Cu₂TiGa [Fm3̄m, No. 225]
functional: r²SCAN
shear modulus μ: 52 GPa
Young's modulus: 141 GPa

SmNi3Sn2 [P-62m]
functional: GGA-PBE
shear modulus μ: 35.3 GPa
Young's modulus: 95 GPa

MoB3P5 [P63mc], no spin
functional: r²SCAN
shear modulus μ: 138 GPa
Young's modulus: 322 GPa

CsCuO [Cmcm, No. 63]
functional: r2SCAN+rVV10
shear modulus μ: 8 GPa
Young's modulus: 21 GPa

KAgNpS3 [Cmcm]
functional: r²SCAN
shear modulus μ: 19.2 GPa
Young's modulus: 48 GPa

Na₂AuBi [Cmme, No. 67]
functional: r2SCAN+rVV10
shear modulus μ: 12 GPa
Young's modulus: 31 GPa

Zr₃Co [Cmcm, No. 63]
functional: r²SCAN
shear modulus μ: 40 GPa
Young's modulus: 106 GPa

Ni6Cd2CN [P4/mmm]
functional: r²SCAN
shear modulus μ: 70 GPa
Young's modulus: 189 GPa

YZnSi [P6̄m2, No. 187]
functional: r²SCAN
shear modulus μ: 72 GPa
Young's modulus: 171 GPa

GdGa₂ [P6/mmm, No. 191]
functional: GGA-PBE
shear modulus μ: 53 GPa
Young's modulus: 126 GPa

MgWPt₆ [Fm3̄m, No. 225]
functional: r²SCAN
shear modulus μ: 107 GPa
Young's modulus: 283 GPa

TaW3Si8 [P4/mmm]
functional: r²SCAN
shear modulus μ: 181.2 GPa
Young's modulus: 428 GPa